AsOF (P4_12_12); HSE06 hybrid DFT; calculated energy gap 3.50 eV
NiPtAu2Ag4 (Pm), (001) biaxial strain, ε = +3%; EAM (force field); strain energy per atom 16.63 meV atom⁻¹; average in-plane stress (σxx + σyy)/2 (tensile > 0) 5.058 GPa
W2Si3C5 (Imm2), +3% uniaxial strain parallel to [010]; DFT (PBEsol) (remark: doubtful: the cells may differ in a second way, such as a distortion that only some of them made, so their differences needn't come from the stated change); DOS within ~0.2 eV of EF 0.615 states/eV per atom; strain energy per atom 12.36 meV atom⁻¹; σ_uniaxial (tensile > 0) 1.612 GPa
LiZrPdGa (P-43m); AM05; DOS within ~0.4 eV of EF 0.284 states/eV per atom